First-principles data

Within PET-OMAD-S (machine-learned potential), Cd3Hg2ZnS6 (space group P3m1) is found to have a bulk modulus of 60 GPa.

Within PBEsol, CaYIr2Rh2 (space group Imm2) is found to have a bulk modulus of 180 GPa.

Within HSE06, LaNi4Ga (space group Cmmm) is found to have a bulk modulus of 133 GPa.

Within PBEsol, MnPt2Ga (space group P4/mmm) (remark: not the ground state) is found to have a bulk modulus of 207 GPa.

MgZnCdSSe2 (space group Cc) was studied in PET-OMat-S+D3(BJ) (machine-learned potential), where its bulk modulus equals 56 GPa.

Fe3Al2Ge (space group P-3m1) was studied in PBEsol, where its bulk modulus equals 205 GPa.

Sc2SbAs (space group R-3m) was studied in r²SCAN, where its bulk modulus equals 80 GPa.

Within PET-OMAD-S (machine-learned potential), ZrAl2Ge (space group I4/mmm) is found to have a bulk modulus of 105 GPa.

Within PBEsol, ScRh2NiB (space group P4/mmm) is found to have a bulk modulus of 207 GPa.

Within SevenNet-0 (machine-learned potential), TiOsCoGa (space group F-43m) is found to have a bulk modulus of 204 GPa.

Within PBEsol, YRhSe (space group F-43m) is found to have a bulk modulus of 111 GPa.

Within PBEsol, Nb4Au (space group C2/m) is found to have a bulk modulus of 187 GPa.